Computed values

fluorinated α-Al2O3 (0001) surface with an F coverage of 15.3 nm⁻², reaction Al(OH)* + 2 F* → Al vacancy + AlF2(OH)(g) at a top Al atom (originally bonded to 3 O and 3 F), cell area 1.37 nm²
functional: RPBE//r2SCAN+rVV10
remark: not checked against measurements
energy to desorb the etch product: 2.50 eV